GGA-PBEsol predicts that Y2Sc2InN5 (I4/mmm) has a Hill shear modulus of 116.9 GPa, a VRH Young's modulus of 289.1 GPa, an elastic stiffness constant C11 of 351.1 GPa, an elastic stiffness constant C12 of 80.69 GPa and an elastic stiffness constant C13 of 108.1 GPa. MACE-MPA-0 (machine-learned potential) gives the (100) facet of orthorhombic nickel germanide (Pnma) (film thickness 10.6 Å) a surface formation energy of 1.56 J m⁻². LDA predicts that CoGa2O4 (I41/amd) (remark: doubtful) has a computed max. energy gap near EF of 1.101 eV. Experimentally, CoGa2O4 (spinel, Fd-3m) has a band gap of 3.55 eV. GGA-PBEsol predicts that a Cl-on-S substitution (Cl_S) in sulvanite copper niobium sulfide (P-43m) (12.5% Cl substitution) has a unit-cell parameter a of 5.441 Å, an average distance from the impurity site to the 4 nearest atoms of 2.741 Å and a relative change in mean atomic volume of 1.066 %. LDA gives the (110) facet of Heusler SnMnNi2 (Fm-3m) (film thickness 8.6 Å) an electronic DOS in a window of about ±0.2 eV centered on the Fermi energy of 0.669 states/eV per atom, a spin polarisation near the Fermi level of -30.48 % and a maximum local spin moment of 3.990 μB. GGA-PBE gives a (001) thin film of BiPb (thickness of about 13 Å, with substitution of the outermost Pb by Cd) a computed VBM–CBM gap of 0.00 eV. GGA-PBEsol gives NiCo2S4 (Fd-3m) an electronic DOS in a window of about ±0.4 eV centered on the Fermi energy of 0.520 states/eV per atom. PET-OMat-S (machine-learned potential) gives the (001) surface of MnFe2 (Fmmm) (6.0 Å film) a surface formation energy of 2.50 J m⁻². r²SCAN predicts that the (111) facet of germanium (H-terminated 6.7 Å slab) has a computed VBM–CBM gap of 0.81 eV. r2SCAN+rVV10 predicts that a neutral Zr vacancy (V_Zr) (site 1 of 4) in Zr4S2Se3Te3 (P3m1) (supercell size: 48 atoms) has a mean outward displacement of first-shell atoms from the defect site of 0.010 Å and a maximum host-atom displacement of 0.435 Å. optB88-vdW predicts that WNbS4 (Pmmn) has an electronic DOS in a window of about ±0.4 eV centered on the Fermi energy of 0.435 states/eV per atom. GGA-PBEsol predicts that Co3PtPd2O6 (C2/m) has a formation enthalpy of -0.91 eV atom⁻¹. PET-MAD-S 1.6 (machine-learned potential) gives a F-on-N substitution (F_N) (next to 2 Hf and 4 Ti) in TiHf3C2N2 (P4mm) (sublattice concentration 1/8) a substitutional energy of -0.85 eV. GGA-PBEsol gives SnSi3Ge4 (R3m) a unit-cell parameter a of 4.021 Å and a unit-cell parameter c of 39.55 Å. LDA gives the (100) facet of PbSnGe2 (Pmn21) (film thickness 4.4 Å) an electron affinity (EA) of 4.53 eV. HSE06 predicts that the (001) facet of low cristobalite (silicon dioxide) (film thickness 8.9 Å) has a computed VBM–CBM gap of 5.23 eV. When bulk SiO2 (amorphous, fused silica) is measured, the band gap is 9.0 eV (298 K).